Calculated properties

We ran one-shot HSE06 on r2SCAN+rVV10 orbitals and geometries on an isolated slab with 12 metal-atom layers built from bulk ferroelectric Pca21 ZrO2 in the (101) orientation (polar axis c, 1×2 cell, with 1 × (O²⁻ added on the positive face and O²⁻ taken off on the negative face) per 74 Å² cell) (remark: this method missed its lab check; the k-mesh can miss a band edge) and found that its ionisation energy I from bulk Ev at the surface with positive bound charge is 7.65 eV and its ionization energy (IE) from the bulk VBM at the face with negative polarization charge is 7.06 eV.